DFT results

According to r²SCAN+DMFT at 600 K with a fixed double counting, SmMn6Sn6 [P6/mmm] has a relative change in resistivity for a tenfold reduction in the assumed scattering rate of 1 %, a S²σ (paramagnetic, DMFT, T = 600 K) of 0.0 μW/(cm K²) and a paramagnetic-state electron thermal conductivity at 600 K from dynamical mean-field theory of 6.9 W m⁻¹ K⁻¹.

According to r²SCAN+DMFT at 600 K with a fixed double counting, TbFe4Al8 [I4/mmm] has a relative change in resistivity for a tenfold reduction in the assumed scattering rate of 26 % and a paramagnetic-state electron thermal conductivity at 600 K from dynamical mean-field theory of 13.9 W m⁻¹ K⁻¹.

According to r²SCAN+DMFT at 600 K with J = 0.2 eV and a fixed double counting, Mn3Co4Ga [I4/mmm] (j: 0.2, double counting: fixed, bands: r2scan, kelvin: 600) has a relative change in resistivity for a tenfold reduction in the assumed scattering rate of 55 %.

According to r²SCAN+DMFT at 600 K with J = 1.3 eV and a fixed double counting, Fe3GaGe2 [P6/mmm, #191] (j: 1.3, double counting: fixed, bands: r2scan, kelvin: 600) has a relative change in resistivity for a tenfold reduction in the assumed scattering rate of 5 %, a S²σ (paramagnetic, DMFT, T = 600 K) of 0.3 μW/(cm K²) and a paramagnetic-state electron thermal conductivity at 600 K from dynamical mean-field theory of 8.4 W m⁻¹ K⁻¹.

At the PBEsol+DMFT at 600 K with a fixed double counting level, MnPd4 [I4/m, #87] (double counting: fixed, bands: pbesol, kelvin: 600) shows a relative change in resistivity for a tenfold reduction in the assumed scattering rate of 74 %.

At the r²SCAN+DMFT at 600 K with a fixed double counting level, Mn2Fe4Ga2C [P4/mmm, #123] shows a relative change in resistivity for a tenfold reduction in the assumed scattering rate of 4 %, a S²σ (paramagnetic, DMFT, T = 600 K) of 0.1 μW/(cm K²) and a paramagnetic-state electron thermal conductivity at 600 K from dynamical mean-field theory of 9.3 W m⁻¹ K⁻¹.

According to r²SCAN+DMFT at 600 K with J = 0.2 eV and a fixed double counting, L21 Co2VAl (j: 0.2, double counting: fixed, bands: r2scan, kelvin: 600) has a relative change in resistivity for a tenfold reduction in the assumed scattering rate of 65 %.

At the r²SCAN+DMFT at 600 K with a fixed double counting level, MnBe2 [P63/mmc, #194] shows a relative change in resistivity for a tenfold reduction in the assumed scattering rate of 20 %, a S²σ (paramagnetic, DMFT, T = 600 K) of 0.1 μW/(cm K²) and a paramagnetic-state electron thermal conductivity at 600 K from dynamical mean-field theory of 12.0 W m⁻¹ K⁻¹.

At the r²SCAN+DMFT at 600 K with a fixed double counting level, Dy3Pt5Ga6 [Immm, #71] (double counting: fixed, bands: r2scan, kelvin: 600) shows a relative change in resistivity for a tenfold reduction in the assumed scattering rate of 88 %.

At the r²SCAN+DMFT at 600 K with a fixed double counting level, GdCo3Si2 [Imma] shows a relative change in resistivity for a tenfold reduction in the assumed scattering rate of 87 %.

According to r²SCAN+DMFT at 600 K with a fixed double counting, Fe5Al6 [Immm, #71] has a relative change in resistivity for a tenfold reduction in the assumed scattering rate of 13 %, a S²σ (paramagnetic, DMFT, T = 600 K) of 1.0 μW/(cm K²) and a paramagnetic-state electron thermal conductivity at 600 K from dynamical mean-field theory of 10.5 W m⁻¹ K⁻¹.

At the r²SCAN+DMFT at 600 K with a fixed double counting level, Fe2Co3Ge [P-3m1, #164] shows a relative change in resistivity for a tenfold reduction in the assumed scattering rate of 6 %, a S²σ (paramagnetic, DMFT, T = 600 K) of 4.3 μW/(cm K²) and a paramagnetic-state electron thermal conductivity at 600 K from dynamical mean-field theory of 10.3 W m⁻¹ K⁻¹.

According to r²SCAN+DMFT at 600 K with a fixed double counting, TbMoFe11 [Imm2, #44] has a relative change in resistivity for a tenfold reduction in the assumed scattering rate of 7 % and a paramagnetic-state electron thermal conductivity at 600 K from dynamical mean-field theory of 15.3 W m⁻¹ K⁻¹.

At the r²SCAN+DMFT at 600 K with a fixed double counting level, Mg3MnNi2 [Fd-3m, #227] shows a relative change in resistivity for a tenfold reduction in the assumed scattering rate of 7 %, a S²σ (paramagnetic, DMFT, T = 600 K) of 0.4 μW/(cm K²) and a paramagnetic-state electron thermal conductivity at 600 K from dynamical mean-field theory of 12.9 W m⁻¹ K⁻¹.

According to r²SCAN+DMFT at 600 K with a fixed double counting, L10 MnGa [P4/mmm, #123] has a relative change in resistivity for a tenfold reduction in the assumed scattering rate of 2 %, a S²σ (paramagnetic, DMFT, T = 600 K) of 0.0 μW/(cm K²) and a paramagnetic-state electron thermal conductivity at 600 K from dynamical mean-field theory of 8.1 W m⁻¹ K⁻¹.

At the r²SCAN+DMFT at 600 K with a fixed double counting level, ZrCoGa [P-62m, #189] shows a relative change in resistivity for a tenfold reduction in the assumed scattering rate of 83 %.

According to r²SCAN+DMFT at 600 K with J = 0.5 eV and a fixed double counting, B2 MnZn (j: 0.5, double counting: fixed, bands: r2scan, kelvin: 600) has a relative change in resistivity for a tenfold reduction in the assumed scattering rate of 6 %, a S²σ (paramagnetic, DMFT, T = 600 K) of 0.0 μW/(cm K²) and a paramagnetic-state electron thermal conductivity at 600 K from dynamical mean-field theory of 7.9 W m⁻¹ K⁻¹.

According to r²SCAN+DMFT at 600 K, RbW2O6 [R3m] has a relative change in resistivity for a tenfold reduction in the assumed scattering rate of 25 % and a paramagnetic-state electron thermal conductivity at 600 K from dynamical mean-field theory of 1.5 W m⁻¹ K⁻¹.

At the r²SCAN+DMFT at 600 K with a fixed double counting level, Mn3Al2B2 [Cmmm, #65] shows a relative change in resistivity for a tenfold reduction in the assumed scattering rate of 21 % and a paramagnetic-state electron thermal conductivity at 600 K from dynamical mean-field theory of 8.4 W m⁻¹ K⁻¹.

According to r²SCAN+DMFT at 600 K with J = 1.05 eV and a fixed double counting, Hf2Mn3Ge [P63/mmc, #194] (j: 1.05, double counting: fixed, bands: r2scan, kelvin: 600) has a relative change in resistivity for a tenfold reduction in the assumed scattering rate of 1 %, a S²σ (paramagnetic, DMFT, T = 600 K) of 0.0 μW/(cm K²) and a paramagnetic-state electron thermal conductivity at 600 K from dynamical mean-field theory of 8.1 W m⁻¹ K⁻¹.

At the r²SCAN+DMFT at 600 K level, GeVO2 [R-3m] shows a relative change in resistivity for a tenfold reduction in the assumed scattering rate of 73 %.

According to r²SCAN+DMFT at 600 K with a fixed double counting, Fe4Si [I4/m] has a relative change in resistivity for a tenfold reduction in the assumed scattering rate of 10 % and a DMFT electronic thermal conductivity κ_e at 600 K of 15.7 W m⁻¹ K⁻¹.

At the r²SCAN+DMFT at 600 K with J = 1.25 eV and a fixed double counting level, Co2TiGe [Fm-3m, #225] (j: 1.25, double counting: fixed, bands: r2scan, kelvin: 600) shows a relative change in resistivity for a tenfold reduction in the assumed scattering rate of 18 % and a paramagnetic-state electron thermal conductivity at 600 K from dynamical mean-field theory of 6.1 W m⁻¹ K⁻¹.

At the r²SCAN+DMFT at 600 K with a fixed double counting level, ReNi [P4/mmm, #123] shows a relative change in resistivity for a tenfold reduction in the assumed scattering rate of 87 %.